DFT results

Q: What does HSE06 give for cubic PbY3C (Pm-3m) (at the r2SCAN equilibrium geometry)?
A: The resistivity–mean free path product, constant-λ approximation is 21.3 ×10⁻¹⁶ Ω m².

Task: estimate the PBEsol result for Lu2NiSn6 (Cmmm) (r2SCAN structure, axes a < c < b).
Answer: product of bulk resistivity and electron mean free path for current along a, with constant mean free path 12.6 ×10⁻¹⁶ Ω m², ρλ along the b axis at constant λ 38.5 ×10⁻¹⁶ Ω m², ρλ along the c axis at constant λ 16.3 ×10⁻¹⁶ Ω m² and ρ·λ (constant-MFP model, with ρ taken as 3/Tr σ) 18.0 ×10⁻¹⁶ Ω m²

Task: estimate the r²SCAN + SOC result for milotaite (PdSbSe) (at the r2SCAN equilibrium geometry).
Answer: resistivity–mean free path product, constant-λ approximation 26.0 ×10⁻¹⁶ Ω m²

Q: What does HSE06 give for orthorhombic Ga5Ca3 (Cmcm) (r2SCAN-relaxed structure, a < b < c)?
A: The product of bulk resistivity and electron mean free path for current along a, with constant mean free path is 17.8 ×10⁻¹⁶ Ω m², the ρλ along the b axis at constant λ is 65.4 ×10⁻¹⁶ Ω m², the ρλ along the c axis at constant λ is 46.1 ×10⁻¹⁶ Ω m² and the ρ·λ (constant-MFP model, with ρ taken as 3/Tr σ) is 32.2 ×10⁻¹⁶ Ω m².